* TiSi6C7 (space group R3m), +0.75% uniaxial strain along [0001]: PBEsol cell volume per atom 10.8 Å³/atom
* ZrO2 (space group P42/nmc): GW (G₀W₀@LDA) computed band-gap energy 5.73 eV [measured: band gap 5.8 eV (tetragonal)]